Simulation summary

Compound; Case; Method; Remark; Result
methylated a-SiO2 representing SiOCH, with surface densities of 2.8 nm⁻² for Si-CH3 and 1.4 nm⁻² for OH; "bis(cyclopentadienyl)ruthenium adsorbed on a full inhibitor layer of acetic acid (bound by AcOH + OH* → C2H3O2* + H2O; 0.7 per nm²), 1.45 nm² cell, gas at 10 Pa"; transition-state theory on r²SCAN+rVV10; "not checked against measurements; one patch of a glass that a learned potential made; the slab may have a lower form; with estimated vibrations"; log10(θ) at adsorption-desorption equilibrium for the intact molecule, 250 °C, reactions ignored -7.7
bare Ru(0001); "(cyclopentadienyl)tris(dimethylamido)hafnium adsorbed on a full inhibitor layer of 1-hexyne (bound by BuCCH → C6H9* + ½ H2; 6.3 per nm²), 1.57 nm² cell, gas at 10 Pa"; transition-state theory on rev-vdW-DF2//r²SCAN+rVV10; "not checked against measurements; with estimated vibrations"; log10(θ) at adsorption-desorption equilibrium for the intact molecule, 250 °C, reactions ignored -11.0
bare W(110); "bis(ethylcyclopentadienyl)ruthenium adsorbed on a full inhibitor layer of acetic acid (bound by AcOH → C2H3O2* + ½ H2; 7.4 per nm²), less one molecule per cell,, 1.48 nm² cell, gas at 10 Pa"; transition-state theory on r²SCAN+rVV10; "not checked against measurements; with estimated vibrations"; log10(θ) at adsorption-desorption equilibrium for the intact molecule, 250 °C, reactions ignored -10.8
amorphous Si3N4 with 4.3 NH2 and 4.3 NH per nm²; "MoO2Cl2 adsorbed on a full inhibitor layer of pivalic acid (bound by tBuCOOH + NH2* → C5H9O2* + NH3; 3.4 per nm²), less one molecule per cell,, 1.16 nm² cell, gas at 10 Pa"; transition-state theory on HSE06-D3(BJ)//r²SCAN+rVV10; "not checked against measurements; one patch of a glass that a learned potential made; the slab has a lower form; with estimated vibrations"; log10(θ) at adsorption-desorption equilibrium for the intact molecule, 400 °C, reactions ignored -6.2